Within LAK on r2SCAN geometries, Hf-doped GaAs (F-43m, 6.25% of Ga sites substituted, 1.4×10²¹ cm⁻³) (periodically doped with neutral impurities, r2SCAN cell parameters from before doping, excluding SOC) (remark: not checked against measurements) is found to have a computed doping-induced band gap change between the host-like band edges of 0.319 eV.

Within TASK on r2SCAN geometries, cubic BN (F-43m) with Sn on 1.56% of the B sites (1.3×10²¹ cm⁻³) (periodic array of neutral dopants, at the undoped r2SCAN lattice, no spin-orbit coupling) (remark: the same calculation in HSE06 missed its lab check) is found to have a computed doping-induced band gap change between the host-like band edges of -0.112 eV.

Within r2SCAN, cerium-doped cubic SrTiO3 (space group Pm-3m), 6.25% Ti-site substitution, 1.0×10²¹ cm⁻³ (periodically doped with neutral impurities, r2SCAN cell parameters from before doping, excluding SOC) (remark: the same calculation in HSE06 missed its lab check; forms that distort the whole host were lower) is found to have a computed doping-induced band gap change between the host-like band edges of 0.094 eV.

Within LAK on r2SCAN geometries, heavily doped InAs (F-43m) with 3.12% substitution of In by Y ([Y] = 5.6×10²⁰ cm⁻³) (non-SOC calculation, ordered array of charge-neutral dopants, undoped r2SCAN+rVV10 cell parameters) (remark: the same calculation in HSE06 missed its lab check) is found to have a computed doping-induced band gap change between the host-like band edges of 0.141 eV.